PBEsol predicts that WRu₃ (I4/mmm) has an elastic stiffness coefficient c13 of 248.3 GPa, an elastic stiffness coefficient c33 of 519.0 GPa, an elastic stiffness coefficient c44 of 235.2 GPa, a Poisson's ratio from the Hill-averaged bulk and shear moduli of 0.267, an isotropic aggregate V_P of 6.360 km s⁻¹ and an aggregate shear-wave velocity V_S of 3.588 km s⁻¹.
PBEsol gives Hf₂WGa₂(100) surface (P4/mbm) (6.9 Å thick) a surface energy σ of 2.4 J/m^2.
TM gives a neutral Li vacancy in Ba2LiOsO6 (Fm-3m) (40-atom cell) a near-Fermi-level density of states (DOS, window half-width ≈ 0.4 eV) of 0.472 states/eV per atom.
PBEsol gives a neutral In vacancy (site 3 of 4) in In7As5Sb2 (Immm) (28-atom cell) a near-Fermi-level density of states (DOS, window half-width ≈ 0.4 eV) of 0.578 states/eV per atom.
DD-r²SCANH gives chromium at the silicon position (Cr_Si) (site 2 of 3) in HP2-SiS₂ (1 out of 12) a calculated maximum gap around the Fermi energy of 2.354 eV, a calculated HOMO-LUMO energy gap ΔE_HL of 2.354 eV, a total magnetization of the cell of 2 μB and a largest single-site spin moment (m_max) of 2.299 μB.
HSE06 predicts that calcium at the molybdenum position (Ca_Mo) in MoP (P3m1) (1 out of 18) has a near-Fermi-level density of states (DOS, window half-width ≈ 0.4 eV) of 0.326 states/eV per atom.
PBEsol gives BaEu3Ti4O10 (I4/mmm) a formation energy from the elements of -3.0 eV atom⁻¹.
WC predicts that Au₆Ag₂Ge (Cmmm) has a near-Fermi-level density of states (DOS, window half-width ≈ 0.2 eV) of 0.331 states/eV per atom.